Simulation summary

chalcopyrite magnesium germanium diarsenide, Ge-site vacancy / r²SCAN with HSE06 band edges (remark: further charges may be stable) / transition level above valence band (+2/+1) 0.20 eV / transition level below conduction band (+2/+1) 1.30 eV / transition level above valence band (+1/0) 0.21 eV / transition level below conduction band (+1/0) 1.30 eV / transition level above valence band (0/-2) 1.30 eV / transition level below conduction band (0/-2) 0.21 eV
InAlN2 (Pmc2_1), substitutional C on the N site, 2a (0, 0.19, 0.59) / r²SCAN with HSE06 band edges / transition level above valence band (0/-1) 1.22 eV / transition level below conduction band (0/-1) 1.29 eV
Cu3Al(110) slab (P4/mmm), 2 Cu termination above CuAl / r2SCAN meta-GGA / work function 4.41 eV
scheelite hafnium germanate, Ge self-interstitial / r²SCAN with HSE06 band edges (remark: further charges may be stable) / transition level above valence band (+4/+2) 3.50 eV / transition level below conduction band (+4/+2) 2.71 eV / transition level above valence band (+2/0) 3.98 eV / transition level below conduction band (+2/0) 2.23 eV / transition level above valence band (0/-2) 4.47 eV / transition level below conduction band (0/-2) 1.74 eV
Cu2HgSnS4 (I-42m), Hg vacancy, in the growth that favours it most / r²SCAN with HSE06 band edges (remark: further charges may be stable) / formation energy with Fermi level at valence band top (charge 0) 1.95 eV / formation energy with Fermi level at valence band top (charge -1) 1.98 eV / formation energy with Fermi level at valence band top (charge -2) 2.12 eV
Cd2TeSe (I-42d), (110) surface, ending in Cd over TeSe / r²SCAN+rVV10 / surface energy 0.41 J/m2
CuMg7O8(100) slab (P4/mmm), Mg4O4 termination above CuMg3O4 and, on the other side, CuMg3O4 termination above Mg4O4 / r2SCAN meta-GGA / mean surface energy 1.02 J/m² / mean tensile surface stress averaged over directions 4.0 N/m
Sr2YInS5(100) slab (Cmc2_1), Sr2YInS5 termination above Sr2YInS5 / r2SCAN meta-GGA / surface energy 0.96 J/m2
PtIn6Ga2O8(110) slab (Fm-3m), half a layer of In termination above 2 O / r2SCAN meta-GGA / outer atoms move out from slab middle (In) -0.26 Å
BaMnSb2 (I4/mmm), neutral Ba vacancy, Ba-rich / r²SCAN+rVV10 (remark: Another defect let the crystal relax to a form that is 7 meV per atom lower, so the crystal may be unstable, though in a metal so small a gain may come from the sampling of k-points) / defect formation energy 4.27 eV
AgPtTeO6(001) slab (C2/c), Ag termination above 3 O, from the bulk band edges / HSE06 hybrid DFT / ionization energy 6.16 eV
Nb2V3Cr(01-12) slab (R-3m), VCr termination above Nb / r2SCAN meta-GGA / work function 3.70 eV
stannite CZGeSe, Cu-site vacancy / HSE06 hybrid DFT / transition level above valence band (0/-1) 0.04 eV / transition level below conduction band (0/-1) 0.89 eV
KTP-type potassium germanyl phosphate, substitutional F on the O site, 4a (0.23, 0.55, 0.69) / HSE06 hybrid DFT / transition level above valence band (+1/-1) 4.34 eV / transition level below conduction band (+1/-1) 1.30 eV
YSi3N5 (P212121), interstitial Si / r²SCAN with HSE06 band edges / transition level above valence band (0/-2) 4.16 eV / transition level below conduction band (0/-2) 0.98 eV
rubidium hexafluoronickelate(IV) (Fm-3m), migration of the Rb vacancy, ion charge: 1, path: the easiest / r²SCAN+U on a learned potential's paths / migration barrier 1.07 eV